## amorphous InGaZnO4 (cooled at 270 K/ps), O atom (bonded to 1 Ga and 3 Zn at 1.87 to 2.12 Å), defect-free, quenched sample 3
r2SCAN with semicore states results
remark: such values missed their lab check; a learned potential made the glass
¹⁷O quadrupole coupling C_Q (eQV_zz/h): 2.03 MHz